First-principles data

compound & space group & method & result \\
\hline
P$_2$Se$_7$ & P$\bar{1}$ & r²SCAN+rVV10 & average Bader volume per P atom 15.2 Å^3; average Bader volume per Se atom 30.6 Å^3 \\
InNiMg$_4$ & C2/c & r2SCAN & reflection dip wavelength λ$_{dip}$ 600 nm; reflectance R(λ$_{dip}$) 70 % \\
SnAgSc$_2$ & Fm$\bar{3}$m & r2SCAN & N(E$_F$) including spin-orbit coupling 0.51 per eV per atom \\
Ca$_2$PoF$_2$ & I4/mmm & r2SCAN & calculated minimum vertical band gap in the presence of SOC 1.83 eV \\
ZnNiTiO4 & P4122 & r²SCAN+U & first-neighbor distance r(Ti–O) 1.90 angstrom; first-neighbor distance r(Zn–O) 1.95 angstrom; first-neighbor distance r(Ni–O) 2.06 angstrom \\
Ga$_2$AgRhLa & P4/nmm & r2SCAN & electric field gradient V$_{zz}$ at La -3.31 ×10²¹ V/m²; η$_Q$(La) 0.00; La quadrupolar coupling magnitude 16.5 MHz; maximum lanthanum nuclear quadrupole resonance (NQR) frequency 3.54 MHz; electric field gradient V$_{zz}$ at Rh 5.05 ×10²¹ V/m²; η$_Q$(Rh) 0.00 \\
Zn$_3$Cu$_3$Ni$_2$ & P$\bar{6}$2m & r2SCAN & E$_{form}$ -0.07 eV per atom \\
Bi$_3$Sc$_4$Ca$_2$O$_2$ & I4/mmm & r2SCAN & absorption cross section per unit volume of a small sphere in water from 400 to 700 nm 9.0 μm²/μm³; absorption cross section per unit volume of a small sphere in water from 700 to 1350 nm 9.5 μm²/μm³ \\
NiFeP & P$\bar{6}$2m & r2SCAN & E$_{form}$ -0.38 eV per atom \\
Ni$_3$MgSr$_2$Ge$_4$ & P$\bar{4}$m2 & r2SCAN & atomic volume 18.4 Å³/atom \\
Eu$_4$N$_2$HBr & R$\bar{3}$m & r2SCAN & absorption cross section per unit volume of a small sphere in water from 400 to 700 nm 7.5 μm²/μm³; absorption cross section per unit volume of a small sphere in water from 700 to 1350 nm 12 μm²/μm³ \\
UNiBaS$_4$ & P$\bar{1}$ & r2SCAN & effective valence band density of states (300 K) 1.2e+20 cm⁻³; valence-band separation E$_{v1}$ − E$_{v2}$ within the VBM spin channel 0.03 eV; energy distance to the opposite-spin VBM 0.15 eV \\
Al$_6$Ag$_3$Ni & Pnnm & r2SCAN & imaginary dielectric function ε$_2$ (interband only) at 3 eV 17; imaginary dielectric function ε$_2$ (interband only) at 5 eV 4.6 \\
Ba3Tm2O5Cl2 & I4/mmm & r2SCAN & average Bader volume per Ba atom 24.6 Å^3; average Bader volume per Tm atom 12.3 Å^3; average Bader volume per O atom 15.3 Å^3; average Bader volume per Cl atom 30.6 Å^3 \\
Ta3Be2 & P4/mbm & r2SCAN & mean net atomic charge of Ta from Bader analysis 0.23 e; mean net atomic charge of Be from Bader analysis 0.04 e \\
RuTa$_2$Zr & Immm & r2SCAN & mean net atomic charge of Zr from Bader analysis 1.35 e; mean net atomic charge of Ta from Bader analysis 0.12 e; mean net atomic charge of Ru from Bader analysis -1.59 e \\